First-principles data

[DFT (PBEsol)] Sr3GaO (Pm-3m): Poisson's ratio (Hill average) = 0.299, longitudinal speed of sound in a polycrystal = 3.945 km/s, transverse speed of sound in a polycrystal = 2.114 km/s, elastic Debye temperature = 237.1 K
[PET-MAD-S 1.6 (machine-learned potential)] Ca4Mg4SeSTe6 (Pm): volume = 34.0 Å³/atom